compound; symmetry; system; functional; remark; density of states within about 0.4 eV of the Fermi level [states/eV per atom]; spin polarisation near the Fermi level [%]; net spin moment of the cell [μB]; largest spin moment on one atom [μB]
trigonal CoTiGe; P31m, trigonal; Cd substituting for Ti, 1/9 substitution; r2SCAN; doubtful; 0.626; 1.95; 1.591; 1.022